{"compound": "cubic ruthenium monosilicide", "space_group": "Pm3̄m", "system": "Cl bound to the Ru vacancy, 6 Si and 2 Ru around the chlorine atom", "method": "DFT (r2SCAN)", "shortest Cl-Si distance [Å]": 2.23, "shortest Cl-Ru distance [Å]": 2.44, "distance of Cl from the nearest ideal Ru site (a vacated one) [Å]": 0.72}